DFT results

ωB97M-V/SMD//B3LYP-D4 with 12 explicit outer waters predicts that the C3H6NO2S monoanion in an aqueous medium (singlet, protonated at thiol S; ligand, in any protonation state: L-cysteinate) has an average total IAO charge on the outer-sphere water molecules of -0.46 e. r2SCAN-D4/SMD//B3LYP-D4 with no outer waters gives the formation of [Ti(PO4)(OH)3(H2O)]²⁻ from [TiO(OH)4]²⁻ and H3PO4 in aqueous solution with release of H2O (ligand, in any protonation state: phosphate) (remark: not checked against measurements, and ωB97M-V/SMD's mean absolute error on binding constants is 8.1 log units) a log K value for the reaction at 25 °C of 23.1. optB88-vdW//rev-vdW-DF2 predicts that W(CH3NCH2)(N(CH3)2) adsorbed on Si-terminated tetragonal WSi2(112) (remark: the same calculation in rev-vdW-DF2 missed its lab check) has an E_form using solid W and CH4, NH3 and H2 gases as references of 2.13 eV. LDA predicts that ilmenite-structured AgTaO3 (zero applied stress) (remark: not checked against measurements; the ilmenite-type cell's phonons weren't tested) has a total energy with respect to the perovskite phase of 147.5 meV per formula unit. r2SCAN+rVV10 gives tetragonal (P42/nmc) HfO2 with Y on 6.25% of the cation sites and F on 3.12% of the anion sites (stress-free, one quasi-random Hf30Y2O62F2 cell) (remark: not checked against measurements; the tetragonal cell is distorted, and is tetragonal only on average; the atoms moved further after the cell was relaxed, which leaves some stress) a min(apc, bpc, cpc) of 5.075 Å, an intermediate axis length of the pseudocubic unit cell of 5.081 Å and a longest pseudocubic lattice parameter of 5.183 Å. r2SCAN predicts that N_O in amorphous In-Ga-Zn-O (In:Ga:Zn = 2:1:1) (avg. over sites) (remark: a learned potential made the glass; not checked against measurements, and a related check on crystals missed; a single hole may be bound too weakly) has an effective Hubbard correlation energy U of the defect of 0.23 eV. PBEsol on r2SCAN geometries predicts that the model's 3 O atoms bonded to three Ti and one Hf in the orthorhombic Hf0.5Zr0.5O2 in a stack of orthorhombic Hf0.5Zr0.5O2 thin film between (111)-oriented TiN electrodes (remark: atoms' shifts narrowly missed their lab check; one small model of the interface; the stack's own moments are left out; the shift's zero is unsure by a few tenths of an eV) has a mean initial-state O 1s binding-energy shift (relative to the mean line 3 to 5.5 Å from the metal in the orthorhombic Hf0.5Zr0.5O2) of 0.14 eV, a lowest initial-state O 1s binding-energy shift (relative to the mean line 3 to 5.5 Å from the metal in the orthorhombic Hf0.5Zr0.5O2) of 0.12 eV and a highest initial-state O 1s binding-energy shift (relative to the mean line 3 to 5.5 Å from the metal in the orthorhombic Hf0.5Zr0.5O2) of 0.16 eV. transition-state theory on optB88-vdW//r2SCAN+rVV10 predicts that Mo(CO)6 adsorbed on a full inhibitor layer of trimethoxy(phenyl)silane (bound by SiPh(OMe)3 + H* → SiC8H11O2* + CH4O; 2.1 per nm²), less one molecule per cell, on non-crystalline SiO2 with 4.1 surface OH groups per square nanometer (simulation cell cross-section 1.45 nm²) (remark: not checked against measurements; one patch of a glass that a learned potential made; the reference layer relaxed to a lower form; the slab has a lower form; with estimated vibrations) has an Arrhenius E_des for intact molecular desorption at 250 °C of 0.85 eV, a log10 of the molecular desorption rate constant in s⁻¹ at 150 °C of 6.3, a log10 of the molecular desorption rate constant in s⁻¹ at 250 °C of 8.2 and a log10 of the molecular desorption rate constant in s⁻¹ at 350 °C of 9.5. r2SCAN with semicore states predicts that an O atom (bonded to 3 In at 2.00 to 2.11 Å) in amorphous indium gallium zinc oxide with an atomic ratio of In:Ga:Zn = 4:1:1 (quenched sample no. 2, free of defects) (remark: such values missed their lab check; a learned potential made the glass) has a C_Q (e²qQ/h) of ¹⁷O of 5.19 MHz. r2SCAN with semicore states gives an O atom (bonded to 1 Ga and 3 Zn at 1.90 to 2.16 Å) in amorphous gallium zinc oxide with an atomic Ga:Zn ratio of 1:5 (quenched sample no. 2, free of defects) (remark: such values missed their lab check; a learned potential made the glass) a C_Q (e²qQ/h) of ¹⁷O of -2.90 MHz. r2SCAN ΔSCF on HSE06 geometries predicts that a Ga atom (bonded to 3 O at 1.78 to 1.92 Å and 1 N at 1.97 Å; 2.5 Å from the defect's centre; 1.2 Å into the amorphous SiO2 from the interface at the N face (000-1) of GaN) at interstitial H (charge +1; 3.6 Å into the amorphous SiO2 from the interface at the N face (000-1) of GaN) in a stack of SiO2/GaN stack with interfaces on the polar GaN faces (remark: atoms' shifts narrowly missed their lab check; one small model of the interface) has a ΔBE (Ga 2p, same atom, with defect minus without) of 1.25 eV. transition-state theory on r2SCAN+rVV10 gives the reaction Ru(EtCp)(NC4H4) → Ru(EtCp)* + NC4H4* (Ru(EtCp)(NC4H4) = (ethylcyclopentadienyl)(pyrrolyl)ruthenium) on bare (0001) face of cobalt (at a gas pressure of 10 Pa, in a 0.84 nm² simulation cell) (remark: this method missed its lab check on sticking probabilities; crowded by its periodic images; from a constrained structure, not a true saddle; the adsorbed molecule has a nearly broken bond; with estimated vibrations) a lg(A/s⁻¹) for the forward reaction of the adsorbed reactant, T = 250 °C of 13.8 and a log10 of the surface reaction rate constant relative to the adsorbed state, k in s⁻¹, T = 250 °C of 5.2.